DFT (r2SCAN) predicts that In3TiZr4 (I4/mmm, No. 139) has a volume of 21.5 Å³/atom.
hybrid DFT (HSE06) predicts that As3LiSi2 (Imm2, No. 44) has a volume of 21.4 Å³/atom.